Relaxed structures from a DFT study of Ni at the Σ3 (111)[1-10] symmetric tilt grain boundary (coherent twin) in fcc Rh

They can include metastable forms and reference structures, such as a clean host or a free molecule. Learned potentials proposed many of the starting structures, and made any amorphous part.

A bicrystal and its third vector (NiRh143, net moment 2.7 μB), relaxed in r2SCAN:
144
Lattice="8.0623 4.6548 0 -8.0623 4.6548 0 0 0 26.307" pbc="T T T"
Rh -0.675 1.161 0
Rh 2.012 1.162 0
Rh -4.707 3.489 0
Rh -2.019 3.489 0.001
Rh 0.669 3.489 0.001
Rh 3.356 3.489 0.001
Rh 6.044 3.489 -0.001
Rh -3.363 5.816 -0.001
Rh -0.675 5.816 -0.001
Rh 2.013 5.817 0
Rh 4.699 5.816 0.001
Rh 0.669 8.144 0.001
Rh 0.669 0.385 2.2
Rh -3.362 2.713 2.2
Rh -0.676 2.713 2.2
Rh 2.012 2.714 2.2
Rh -4.707 5.04 2.199
Rh -2.019 5.041 2.199
Rh 0.669 5.04 2.199
Rh 3.356 5.04 2.2
Rh 6.043 5.042 2.199
Rh -3.362 7.368 2.199
Rh -0.676 7.368 2.199
Rh 2.012 7.368 2.2
Rh -2.019 1.941 4.39
Rh 0.668 1.937 4.384
Rh 3.355 1.936 4.383
Rh -6.053 4.263 4.39
Rh -3.364 4.265 4.383
Rh -0.674 4.265 4.383
Rh 2.015 4.263 4.39
Rh 4.7 4.266 4.383
Rh 7.387 4.266 4.383
Rh -2.019 6.592 4.386
Rh 0.669 6.591 4.383
Rh 3.356 6.592 4.384
Rh -0.675 1.159 6.581
Rh 2.014 1.163 6.581
Rh -4.704 3.489 6.581
Rh -2.019 3.491 6.581
Rh 0.666 3.489 6.581
Rh 3.357 3.488 6.581
Rh -3.362 5.817 6.58
Rh -0.677 5.817 6.58
Rh 2.01 5.818 6.581
Rh 4.699 5.814 6.581
Rh -2.019 8.142 6.58
Rh 0.666 8.142 6.581
Rh -3.361 2.713 8.776
Rh -0.678 2.713 8.775
Rh 2.013 2.715 8.776
Rh -7.394 5.038 8.776
Rh -4.704 5.042 8.777
Rh -2.02 5.05 8.783
Rh 0.665 5.042 8.777
Rh 3.355 5.038 8.776
Rh 6.043 5.037 8.777
Rh -3.355 7.363 8.783
Rh -0.684 7.363 8.783
Rh 2.01 7.369 8.776
Ni -2.02 6.592 10.95
Rh -2.02 1.937 10.957
Rh 0.668 1.937 10.956
Rh 4.71 4.246 10.956
Rh -6.051 4.264 10.957
Rh -3.353 4.283 10.956
Rh -0.687 4.283 10.956
Rh 2.011 4.264 10.957
Rh -4.686 6.592 10.956
Rh 0.647 6.592 10.956
Rh 3.355 6.592 10.956
Rh -0.687 8.901 10.956
Rh -0.679 1.16 13.15
Rh -4.708 3.492 13.15
Rh -2.02 3.489 13.146
Rh 0.669 3.492 13.15
Rh 3.356 3.488 13.146
Rh -6.048 5.814 13.15
Rh -3.35 5.823 13.135
Rh -0.689 5.823 13.134
Rh 2.009 5.814 13.15
Rh 4.702 5.815 13.15
Rh -2.02 8.128 13.134
Rh 0.667 8.143 13.146
Rh -2.02 1.937 15.347
Rh 0.668 1.937 15.345
Rh -6.051 4.264 15.347
Rh -3.363 4.265 15.344
Rh -0.676 4.265 15.344
Rh 2.012 4.264 15.347
Rh 4.7 4.264 15.344
Rh 7.386 4.264 15.344
Rh -4.706 6.591 15.344
Rh -2.02 6.592 15.335
Rh 0.667 6.591 15.344
Rh 3.355 6.592 15.345
Rh 0.667 0.385 17.529
Rh -3.363 2.714 17.529
Rh -0.676 2.714 17.529
Rh 2.013 2.712 17.529
Rh -4.706 5.041 17.532
Rh -2.019 5.041 17.53
Rh 0.667 5.041 17.532
Rh 3.356 5.04 17.529
Rh 6.043 5.039 17.532
Rh -3.362 7.367 17.53
Rh -0.676 7.367 17.53
Rh 2.011 7.367 17.529
Rh -0.675 1.162 19.726
Rh 2.012 1.161 19.726
Rh -4.707 3.488 19.726
Rh -2.019 3.489 19.726
Rh 0.669 3.488 19.726
Rh 3.356 3.489 19.726
Rh 6.043 3.489 19.727
Rh -3.363 5.816 19.727
Rh -0.676 5.816 19.727
Rh 2.012 5.816 19.726
Rh 4.699 5.817 19.726
Rh 0.668 8.143 19.726
Rh -2.019 1.938 21.922
Rh 0.668 1.937 21.921
Rh 3.356 1.937 21.922
Rh -6.051 4.264 21.922
Rh -3.363 4.265 21.922
Rh -0.675 4.265 21.922
Rh 2.013 4.264 21.922
Rh 4.7 4.265 21.922
Rh 7.387 4.265 21.922
Rh -2.019 6.592 21.922
Rh 0.668 6.592 21.922
Rh 3.356 6.592 21.921
Rh 0.669 0.386 24.108
Rh -3.363 2.713 24.108
Rh -0.675 2.713 24.108
Rh 2.012 2.713 24.108
Rh 4.7 2.713 24.108
Rh -4.706 5.041 24.108
Rh -2.019 5.041 24.108
Rh 0.668 5.041 24.108
Rh 3.356 5.041 24.108
Rh 6.044 5.04 24.108
Rh -0.675 7.368 24.108
Rh 2.012 7.368 24.108

A bicrystal and its third vector (NiRh59, net moment 2.1 μB), relaxed in r2SCAN:
60
Lattice="4.0312 2.3274 0.0002 -5.3749 4.6548 -0.0001 0.0011 0.0005 26.289" pbc="T T T"
Rh -0.67 1.166 0.003
Rh 2.017 1.166 0.002
Rh -2.014 3.493 0.004
Rh 0.673 3.493 0.004
Rh -0.67 5.821 0.003
Rh 0.672 0.389 2.203
Rh -0.671 2.717 2.203
Rh 2.017 2.717 2.204
Rh -2.015 5.045 2.204
Rh 0.673 5.045 2.203
Rh -2.016 1.945 4.391
Rh 0.672 1.94 4.386
Rh 3.356 1.939 4.395
Rh -3.359 4.269 4.386
Rh -0.668 4.265 4.391
Rh -0.671 1.162 6.582
Rh 2.015 1.164 6.585
Rh -2.018 3.492 6.585
Rh 0.671 3.49 6.585
Rh -0.674 5.821 6.583
Rh 0.665 0.385 8.787
Rh -0.673 2.712 8.777
Rh 2.022 2.712 8.787
Rh 0.667 5.044 8.777
Rh -2.016 5.051 8.787
Ni 3.358 1.94 10.945
Rh -2.012 1.932 10.952
Rh 0.681 1.922 10.951
Rh -3.371 4.285 10.95
Rh -0.678 4.275 10.952
Rh -0.673 1.149 13.12
Rh 2.027 1.171 13.118
Rh -2.017 3.492 13.137
Rh 0.671 3.49 13.137
Rh -0.685 5.826 13.121
Rh -2.014 1.94 15.33
Rh 0.672 1.939 15.327
Rh 3.36 1.94 15.319
Rh -3.36 4.268 15.327
Rh -0.671 4.268 15.33
Rh 0.673 0.389 17.514
Rh -0.67 2.716 17.513
Rh 2.017 2.715 17.513
Rh -2.016 5.045 17.513
Rh 0.673 5.044 17.513
Rh -0.67 1.165 19.71
Rh 2.017 1.165 19.71
Rh -2.014 3.493 19.709
Rh 0.674 3.493 19.709
Rh -0.671 5.82 19.71
Rh -2.013 1.943 21.905
Rh 0.675 1.942 21.906
Rh 3.361 1.942 21.906
Rh -3.357 4.269 21.906
Rh -0.669 4.269 21.905
Rh 0.675 0.391 24.092
Rh -0.669 2.719 24.092
Rh 2.019 2.718 24.093
Rh -2.012 5.046 24.093
Rh 0.675 5.045 24.092

A bicrystal and its third vector (NiRh35, net moment 2.6 μB), relaxed in r2SCAN:
36
Lattice="4.0312 2.3274 0 -4.0312 2.3274 0.0001 -0.0002 0.0004 26.2533" pbc="T T T"
Rh -0.674 1.162 0.006
Rh 2.013 1.164 0.006
Rh 0.67 3.49 0.005
Rh -3.359 2.714 2.206
Rh -0.676 2.714 2.205
Rh 2.013 2.717 2.206
Rh -2.018 1.941 4.405
Rh 0.67 1.941 4.385
Rh 3.357 1.94 4.385
Rh -0.671 1.163 6.584
Rh 2.013 1.169 6.584
Rh 0.667 3.491 6.584
Rh -3.353 2.711 8.787
Rh -0.684 2.712 8.787
Rh 2.012 2.727 8.787
Ni -2.019 1.94 10.935
Rh 0.669 1.941 10.939
Rh 3.356 1.94 10.939
Rh -0.694 1.174 13.093
Rh -2.02 3.471 13.094
Rh 0.685 3.501 13.093
Rh -2.019 1.941 15.292
Rh 0.668 1.941 15.296
Rh 3.356 1.941 15.296
Rh 0.668 0.39 17.481
Rh -0.674 2.718 17.481
Rh 2.013 2.716 17.481
Rh -0.675 1.166 19.677
Rh 2.013 1.166 19.677
Rh 0.67 3.494 19.677
Rh -2.018 1.942 21.872
Rh 0.669 1.942 21.873
Rh 3.357 1.941 21.873
Rh 0.669 0.389 24.059
Rh -0.674 2.716 24.06
Rh 2.013 2.716 24.059
